Calculated properties

Formula & Symmetry & Case & Theory & Remark & Result \\
\hline
Ga2PAs & P-4m2 & neutral As vacancy, 32-atom cell & DFT-r2SCAN & doubtful & net spin magnetic moment per cell 0.925 Bohr magnetons \\
Sc$_4$As$_3$Te & #194 & Bi$_\text{As}$ center (site 1 of 2), 4.17% Bi & optPBE-vdW & - & D(E) averaged from about 0.4 eV below to about 0.4 eV above E$_F$ 0.326 states/eV per atom \\
CdHg$_2$S$_2$Se & #36 & Cl$_\text{Se}$ center, 1 in 6 & DFT-HSE06 & - & computed maximum bandgap in the neighbourhood of the Fermi energy 0.766 eV; computed energy of the lowest unoccupied state relative to the highest occupied state 0.000 eV \\
ordered Hf$_{2.5}$Zr$_{0.5}$C$_2$N & #156 & - & SCAN+rVV10 & - & D(E) averaged from about 0.4 eV below to about 0.4 eV above E$_F$ 0.162 states/eV per atom \\
Ni$_2$Ag$_2$In$_5$Bi intermetallic & #156 & Ga$_\text{In}$ center (6-fold site), 1 in 15 & MS-PBEl & - & D(E) averaged from about 0.4 eV below to about 0.4 eV above E$_F$ 0.422 states/eV per atom \\
CaNi$_3$Al$_2$ intermetallic & #191 & Al$_\text{Ni}$[0] center, 36-atom cell & DFT (LDA) & - & D(E) averaged from about 0.4 eV below to about 0.4 eV above E$_F$ 0.485 states/eV per atom \\
W2S3Te & P2/m & sheet, 1 layer & rev-vdW-DF2 & - & conduction-band effective mass 0.46 m_e \\
Ga$_7$P$_3$AsSb$_3$ & #1 & v$_\text{P}$[0] center (site 1 of 3), 42-atom cell, from the pure elements & DFT (LDA) & doubtful: it includes the strain energy of another functional's geometry & energy of formation 3.22 eV \\
WAl$_5$ intermetallic & #182 & Zn$_\text{W}$ center, 1 in 8 & r2SCAN+SOC & doubtful & substitution energy E$_{sub}$ 2.29 eV \\
YIr4B4 & P42/n & S substituting for B, 1 in 16 & DFT-HSE06 & - & D(E) averaged from about 0.4 eV below to about 0.4 eV above E$_F$ 0.226 states/eV per atom \\
Hf$_4$TaSe$_5$Te$_5$ & #156 & - & r2SCAN+D3(BJ) & - & lattice constant a 3.807 Å; cell parameter along the c axis 32.61 Å \\
strontium ruthenium silicide (SrRuSi$_3$) & #107 & (100)-oriented surface, 8.4 Å film & MGGAC & - & D(E) averaged from about 0.2 eV below to about 0.2 eV above E$_F$ 0.479 states/eV per atom \\
nickel zinc germanide (Ni$_2$Zn$_3$Ge) & #227 & Mn$_\text{Ni}$ center, 1 in 8 & BEEF-vdW & - & D(E) averaged from about 0.4 eV below to about 0.4 eV above E$_F$ 0.363 states/eV per atom; spin polarization P close to the Fermi level -5.90 %; net spin magnetic moment per cell 3.027 Bohr magnetons; maximum site-projected spin moment 2.530 Bohr magnetons \\
hafnium indium nitride (Hf$_2$InN) & #166 & S$_\text{N}$ center, 1 in 7 & DFT-r2SCAN & - & D(E) averaged from about 0.4 eV below to about 0.4 eV above E$_F$ 0.377 states/eV per atom \\
manganese germanide (Mn$_3$Ge) & #225 & - & MACE-MPA-0 (machine-learned potential) & - & average volume per atom 12.0 A^3/atom \\
Mg2NiAg & Fm-3m & - & DFT-PBEsol & - & elastic modulus C$_{44}$ 60.52 GPa; ν$_{VRH}$ 0.331 \\